Calculated properties

Within LAK with a full core hole on r2SCAN geometries, the O atom (of those within 4 Å) whose 1s level changes most at an O vacancy (charge +2) in amorphous InGaZnO4 generated with a cooling rate of 3 K/ps (remark: such values missed their lab check; a learned potential made the glass; some sites aren't minima in HSE06; some sites include a lasting rearrangement of the glass) is found to have a mean O K-edge absorption onset over 38 sites (cross-section threshold 0.25 Mb, 1 eV broadening, calibrated to the measured ZnO peak) of 531.66 eV, an O K-edge XANES onset energy (minimum across 38 sites, 0.25 Mb cross-section criterion, 1 eV broadening, energy scale aligned with the measured ZnO peak) of 529.90 eV, a highest O K-edge XAS onset energy among 38 sites (at a cross section of 0.25 Mb, broadened by 1 eV, aligned to the experimental ZnO peak) of 532.57 eV, a site-to-site variation in the oxygen K-edge onset (1σ, 38 sites) of 0.60 eV, an average O K-edge XAS onset for the 4 atoms with 2 In and 2 Ga nearest neighbors (σ_abs = 0.25 Mb, 1 eV broadening, calibrated against the measured peak of ZnO) of 532.23 eV and a mean O K-edge absorption onset over the 5 sites bonded to 2 In, 1 Ga and 1 Zn (cross-section threshold 0.25 Mb, 1 eV broadening, calibrated to the measured ZnO peak) of 531.88 eV.